First-principles data

With r²SCAN, we obtain for Al at the coincidence interface of Ir(111) with β-Si3N4(0001) (most stable site, one solute atom per 1.60 nm², matched at 25:3 surface cells, rotated by 30°, Si3N4 strained by 3.2% and 3.2%) (remark: an idealized interface, with no sites tried inside the Si3N4) a shortest Al–N interatomic distance involving the solute of 1.90 Å, a Bader charge on the Al solute atom of 2.26 e, a local magnetic moment of the Al solute from Hirshfeld analysis of 0.00 Bohr magnetons and a V_Vor(Al solute) of 15.4 Å^3.